{"formula": "Ga3Hf3Sb3Ti7", "sg": "P-62m, No. 189", "xc": "r²SCAN", "5d orbital population per Hf atom (occupied states)": 3.2, "DOS-weighted average of E − EF over occupied Hf 5d states [eV]": -2.13, "3d orbital population per Ti atom (occupied states)": 2.9, "DOS-weighted average of E − EF over occupied Ti 3d states [eV]": -1.41, "4s orbital population per Ga atom (occupied states)": 1.2, "DOS-weighted average of E − EF over occupied Ga 4s states [eV]": -6.66}
{"formula": "AlPdPt2Ti3Zn2", "sg": "Amm2, No. 38", "xc": "r²SCAN", "g(EF) [per eV per atom]": 0.34}
{"formula": "Au5Mg4Sc", "sg": "P4/mmm, No. 123", "xc": "r²SCAN", "EFG Vzz (Sc) [×10²¹ V/m²]": -0.48, "η of the EFG at Sc": 0.00, "magnitude of CQ(Sc) [MHz]": 2.55, "max. NQR freq. (Sc) [MHz]": 0.547}
{"formula": "AsHO5Sn", "sg": "P-1, No. 2", "xc": "r²SCAN", "4s orbital population per As atom (occupied states)": 0.5, "DOS-weighted average of E − E_VBM over occupied As 4s states [eV]": -8.44, "4p orbital population per As atom (occupied states)": 1.2, "DOS-weighted average of E − E_VBM over occupied As 4p states [eV]": -4.45, "2p orbital population per O atom (occupied states)": 5.0, "DOS-weighted average of E − E_VBM over occupied O 2p states [eV]": -2.32}
{"formula": "GeLa2Pt", "sg": "P2_1/m, No. 11", "xc": "r²SCAN", "CIELAB lightness": 75, "CIELAB a* (+ red, − green)": 2, "CIELAB b* (+ yellow, − blue)": 5, "CIELAB chroma": 5}
{"formula": "At2Eu", "sg": "P-3m1, No. 164", "xc": "r2SCAN+rVV10", "heat of formation [eV per atom]": -1.58}
{"formula": "Co8Ga", "sg": "I4/mmm, No. 139", "xc": "r²SCAN", "volume [Å³/atom]": 11.1}
{"formula": "AsO12Y6", "sg": "R-3, No. 148", "xc": "r²SCAN", "slope of ln(magnetic moment) vs. ln(volume)": 0.18, "modulus of hydrostatic compression [GPa]": 161}
{"formula": "C26H24Cl2N8NiO10S2", "sg": "P-1, No. 2", "xc": "r2SCAN+rVV10", "2p orbital population per N atom (occupied states)": 3.4, "DOS-weighted average of E − E_VBM over occupied N 2p states [eV]": -4.47, "1s orbital population per H atom (occupied states)": 0.6, "DOS-weighted average of E − E_VBM over occupied H 1s states [eV]": -5.75, "3p orbital population per S atom (occupied states)": 3.7, "DOS-weighted average of E − E_VBM over occupied S 3p states [eV]": -4.25}
{"formula": "Br8FeNa3Tl3", "sg": "C2/m, No. 12", "xc": "r2SCAN+U+rVV10", "magnitude of the Fe spin magnetic moment with spin-orbit coupling [μB]": 3.67}
{"formula": "Cu2ZrTeSeS", "sg": "C2/m", "xc": "r²SCAN", "3d orbital population per Cu atom (occupied states)": 9.7, "DOS-weighted average of E − E_VBM over occupied Cu 3d states [eV]": -2.97, "4d orbital population per Zr atom (occupied states)": 2.9, "5s orbital population per Te atom (occupied states)": 1.8, "DOS-weighted average of E − E_VBM over occupied Te 5s states [eV]": -12.10, "5p orbital population per Te atom (occupied states)": 4.6}
{"formula": "Ba2Ge4SnZn3", "sg": "P-4m2, No. 115", "case": "Mössbauer hyperfine parameters of 119Sn", "xc": "r²SCAN", "Sn isomer shift δ (vs. CaSnO3 or SnO2) [mm/s]": 2.37, "electric quadrupole splitting at the tin nucleus [mm/s]": 1.17, "EFG Vzz (Sn) [×10²¹ V/m²]": -14.1, "η of the EFG at Sn": 0.00}